{"formula": "NiPtCoSi₃", "sg": "Pmm2", "case": "under uniaxial strain of -1.2% in the [100] direction", "xc": "r2SCAN+rVV10", "density of states within about 0.2 eV of the Fermi energy [states/eV per atom]": 0.514, "strain energy [meV/atom]": 0.294, "uniaxial tensile stress (negative in compression) [GPa]": -0.542}
{"formula": "Sn₃Ni₃Au", "sg": "Cm", "xc": "HSE06", "calculated band-gap energy [eV]": 0.00}